Relaxed structures from a DFT study of a free-standing (001) film of 2 cation layers cut from tetragonal (P42/nmc) HfO2; indexed on a 3.6 × 3.6 × 5.2 Å cell, with 2 H2O taken up on each face per 25 Å² cell

They can include metastable forms, forms that only their symmetry keeps from distorting, and reference structures, such as a clean host or a free molecule. Many lattices were held, and may come from another functional. Learned potentials proposed many of the starting structures, and made any amorphous part.

A film (8 H, 4 Hf and 12 O atoms), relaxed in r2SCAN+rVV10:
24
Lattice="5.0421 0 0 0 5.0421 0 0 0 20.6" pbc="T T F"
H 4.024 1.191 7.013
H 4.027 3.711 7.015
H 0.542 0.091 7.666
H 2.468 2.612 7.666
O 3.714 1.607 7.821
O 4.339 4.128 7.822
O 1.177 0.803 7.911
O 1.833 3.323 7.91
Hf 0.271 2.456 9.036
Hf 2.739 4.977 9.036
O 4.025 0.992 10.302
O 1.504 1.417 10.302
O 4.026 3.513 10.302
O 1.505 3.938 10.301
Hf 2.74 2.455 11.568
Hf 0.27 4.976 11.567
O 1.833 0.801 12.692
O 1.177 3.322 12.691
O 4.337 1.605 12.784
O 3.715 4.126 12.784
H 2.466 0.089 12.941
H 0.544 2.61 12.939
H 4.023 1.182 13.586
H 4.031 3.704 13.587

A film (8 H, 4 Hf and 12 O atoms), relaxed in r2SCAN+rVV10:
24
Lattice="5.0421 0 0 0 5.0421 0 0 0 20.9" pbc="T T F"
H 3.875 1.261 6.982
H 3.71 3.743 7.195
H 0.203 4.88 7.747
O 4.108 0.916 7.847
H 2.262 2.33 7.908
O 3.4 3.428 8.048
O 0.837 4.16 7.995
O 1.585 1.63 8.088
Hf 2.454 0.013 9.119
Hf 0.033 2.543 9.207
O 3.622 1.307 10.251
O 1.473 3.685 10.311
O 3.932 3.8 10.537
O 1.124 1.2 10.581
Hf 2.566 2.496 11.649
Hf 4.967 0.024 11.756
O 4.115 1.569 12.714
H 0.124 2.661 12.781
O 0.835 3.381 12.756
O 3.301 4.109 13.021
O 1.641 0.832 13.099
H 2.38 0.063 13.257
H 3.654 3.676 13.804
H 1.301 1.206 13.918

A film (8 H, 4 Hf and 12 O atoms), relaxed in r2SCAN+rVV10:
24
Lattice="5.0421 0 0 0 5.0421 0 0 0 20.6" pbc="T T F"
H 4.142 0.997 6.984
H 0.864 4.051 6.979
H 1.539 1.646 7.161
H 3.489 3.381 7.154
O 3.563 1.561 7.507
O 1.457 3.481 7.481
O 1.043 1.031 7.736
O 3.978 4.023 7.706
Hf 2.511 5.034 8.776
Hf 0.012 2.539 8.918
O 1.181 4.006 9.935
O 3.762 1.109 9.977
O 1.213 1.443 10.328
O 3.754 3.651 10.256
Hf 4.984 0.014 11.346
Hf 2.609 2.473 11.458
O 4.13 1.58 12.422
O 0.895 3.364 12.422
H 0.18 2.648 12.452
O 3.384 4.146 12.737
O 1.618 0.774 12.812
H 2.38 0.042 12.979
H 3.802 3.768 13.516
H 1.192 1.072 13.621

A film (8 H, 4 Hf and 12 O atoms), relaxed in r2SCAN+rVV10:
24
Lattice="5.0421 0 0 0 5.0421 0 0 0 22.4" pbc="T T F"
H 4.567 1.587 7.02
O 4.324 1.189 7.86
H 1.427 3.804 7.852
H 4.882 0.362 7.981
O 0.763 4.099 8.487
O 3.248 3.514 8.819
H 2.237 2.216 8.945
O 1.568 1.52 9.177
Hf 4.756 2.564 9.711
Hf 2.275 4.794 10.031
O 4.082 0.804 10.485
O 1.009 3.486 11.033
O 3.53 3.533 11.357
O 1.564 0.773 11.911
Hf 4.761 4.935 12.346
Hf 2.312 2.504 12.667
O 4.071 1.563 13.154
H 0.019 2.697 13.566
O 0.685 3.467 13.609
O 3.241 4.133 13.888
H 2.374 0.359 14.389
O 1.805 1.184 14.537
H 3.825 3.846 14.597
H 2.061 1.568 15.38

A film (8 H, 4 Hf and 12 O atoms), relaxed in r2SCAN+rVV10:
24
Lattice="5.0421 0 0 0 5.0421 0 0 0 21.1" pbc="T T F"
H 1.383 3.636 7.005
H 3.771 0.71 7.071
O 1.239 2.678 7.056
H 2.124 2.253 7.192
O 3.497 1.242 7.825
O 1.041 0.332 8.151
H 0.282 4.721 8.318
O 4.13 3.789 8.625
Hf 0.103 2.1 9.002
Hf 2.691 4.923 9.43
O 1.584 3.234 9.77
O 3.773 1.448 10.391
O 1.176 0.945 10.707
O 3.365 4.201 11.328
Hf 2.258 2.511 11.669
Hf 4.846 0.293 12.097
O 0.818 3.645 12.473
H 4.667 2.714 12.78
O 3.908 2.061 12.947
O 1.452 1.15 13.273
H 2.828 0.14 13.908
H 1.178 1.682 14.027
O 3.712 4.757 14.044
H 3.568 3.799 14.095
